BaAg2SiO3Se [Cmm2] (-1% isotropic strain within the (100) plane) was studied in DFT-HSE06, where its distance from Ba to its farthest first-shell neighbor equals 2.836 Å and its lattice strain perpendicular to the (100) planes equals 0.910 %.
Within DFT-r2SCAN, Ba2InTe4 [P21/m] (+3% biaxial strain in the (001) plane) is found to have a distance from Ba to its farthest first-shell neighbor of 4.316 Å and a lattice strain perpendicular to the (001) planes of -2.301 %.
BaNiPb2 [Cmcm] (+0.5% strain applied along the [100] axis) was studied in DFT-r2SCAN, where its distance from Ba to its farthest first-shell neighbor equals 3.887 Å and its mean transverse strain ε_trans equals -0.121 %.
Within DFT-HSE06, Ba3SrMg2Si4O14 [Cm] (+1% strain applied along the [010] axis) is found to have a distance from Ba to its farthest first-shell neighbor of 2.955 Å and a mean transverse strain ε_trans of -0.272 %.
brownmillerite Ba2In2O5 (-1% strain applied along the [010] axis) was studied in DFT-r2SCAN, where its distance from Ba to its farthest first-shell neighbor equals 2.888 Å and its mean transverse strain ε_trans equals 0.317 %.
BaAs3 [C2/m] (+2% strain applied along the [001] axis) was studied in DFT-r2SCAN, where its distance from Ba to its farthest first-shell neighbor equals 3.798 Å and its mean transverse strain ε_trans equals -0.450 %.
Ba5YC6 [C2/m] (at a pressure of 2 GPa) was studied in DFT-PBEsol (remark: doubtful: the result may have an error that comes from the set-up or the analysis), where its distance from Ba to its farthest first-shell neighbor equals 3.066 Å.
Within DFT-HSE06, BaMgF4 [Cmcm] is found to have a distance from Ba to its farthest first-shell neighbor of 3.015 Å.
Within DFT-r2SCAN, Ba3Sn5 [Cmcm] is found to have a distance from Ba to its farthest first-shell neighbor of 3.939 Å.
Within DFT-HSE06, Ba2Sr2Se3Te [Pmmm] (+1% isotropic strain within the (001) plane) is found to have a distance from Ba to its farthest first-shell neighbor of 3.390 Å and a lattice strain perpendicular to the (001) planes of -0.711 %.
BaSiO3 [P212121] (-2.4% biaxial strain in the (001) plane) was studied in DFT-r2SCAN, where its distance from Ba to its farthest first-shell neighbor equals 3.004 Å and its lattice strain perpendicular to the (001) planes equals 2.297 %.
Within DFT-HSE06, BaCaNH [P63mc] (-1.2% uniaxial strain along [0001]) (remark: doubtful: two programs disagree under PBEsol) is found to have a distance from Ba to its farthest first-shell neighbor of 2.693 Å.